Q: What does rev-vdW-DF2 give for the band of the symmetric Si-H stretch of SiH3 bonded to Si (one mode per cell) at the reacting site after the step SiH4(g) → SiH3* + H* (at the two atoms of one dimer (bare Si and bare Si)) on bare silicon (001) surface with a 2×1 reconstruction (in-plane cell area of 2.4 nm²) (remark: the product may have lower forms)?
A: The harmonic wavenumber is 2121 cm^-1.